Calculated properties

CsCl-type TiFe by DFT (LDA) => density of states within about 0.2 eV of the Fermi energy 0.309 states/eV per atom, mean Fermi velocity ⟨v$_{F}$⟩ 4.770 10⁵ m/s
RuRhAl2 (P4/mmm) by DFT-r2SCAN => density of states within about 0.2 eV of the Fermi energy 0.336 states/eV per atom, mean Fermi velocity ⟨v$_{F}$⟩ 6.632 10⁵ m/s
L12 ScAl$_{3}$ by DFT-r2SCAN => density of states within about 0.2 eV of the Fermi energy 0.290 states/eV per atom, mean Fermi velocity ⟨v$_{F}$⟩ 8.239 10⁵ m/s, orientationally averaged unscreened plasma frequency 5.914 eV, ⟨ρλ⟩ (orientational average) 13.25 10⁻¹⁶ Ω m²
TaRuRhAl intermetallic (P4mm, No. 99) by r2SCAN+rVV10 => density of states within about 0.2 eV of the Fermi energy 0.549 states/eV per atom, mean Fermi velocity ⟨v$_{F}$⟩ 4.580 10⁵ m/s
WZrTi2N2 (Amm2), on the lattice of HfZrTi2N2 by DFT-r2SCAN => density of states within about 0.2 eV of the Fermi energy 0.554 states/eV per atom, orientationally averaged unscreened plasma frequency 3.049 eV, ⟨ρλ⟩ (orientational average) 16.55 10⁻¹⁶ Ω m²
NiCu$_{2}$ intermetallic (Immm, No. 71) by DFT (LDA) => density of states within about 0.2 eV of the Fermi energy 0.532 states/eV per atom, mean Fermi velocity ⟨v$_{F}$⟩ 4.913 10⁵ m/s
γ-TiCu, at 4.5 GPa by DFT-PBE => density of states within about 0.2 eV of the Fermi energy 0.581 states/eV per atom, mean Fermi velocity ⟨v$_{F}$⟩ 3.917 10⁵ m/s
NaIn intermetallic (Fd$\bar{3}$m, No. 227), +1.2% biaxial strain in the (001) plane by DFT-PBEsol => density of states within about 0.2 eV of the Fermi energy 0.236 states/eV per atom, mean Fermi velocity ⟨v$_{F}$⟩ 7.478 10⁵ m/s, orientationally averaged unscreened plasma frequency 3.697 eV, intraband plasma frequency ω$_{p}$ (E ∥ ab) 3.770 eV, c-axis Drude plasma frequency 3.546 eV, ⟨ρλ⟩ (orientational average) 29.40 10⁻¹⁶ Ω m²